{"compound": "amorphous form of InGaZnO₄", "system": "O atom (bonded to 2 In and 1 Zn at 1.99 to 2.08 Å), defect-free, melt-quenched sample 5", "method": "LAK on r²SCAN geometries", "remark": "such values missed their lab check; a learned potential made the glass", "oxygen-17 quadrupolar coupling C_Q [MHz]": 2.78}
{"compound": "Al2Ti", "space_group": "Cmmm", "system": "r2SCAN structure, axes a < c < b", "method": "r²SCAN + Boltzmann transport with a constant relaxation time", "remark": "this method missed its lab check on Hall coefficients for a constant mean free path", "ordinary RH at 295 K (H ∥ a, low-field limit, negative if electron-like) [×10⁻¹⁰ m³/C]": -6.08, "ordinary RH at 295 K (H ∥ b, low-field limit, negative if electron-like) [×10⁻¹⁰ m³/C]": -2.46, "initial slope dρ_H/dB of the ordinary Hall resistivity at 295 K for B ∥ c (negative if electron-like) [×10⁻¹⁰ m³/C]": 0.741, "direction-averaged initial slope dρ_H/dB of the ordinary Hall resistivity at 295 K (negative if electron-like) [×10⁻¹⁰ m³/C]": -2.60}